Calculated properties

Compound	Symmetry	Method	Electron band mass [m₀]
HgMgN2Sr	I4mm, tetragonal	LAK	0.58
Al2CdIn2O8Zn	Cm, monoclinic	DFT (r2SCAN)	0.27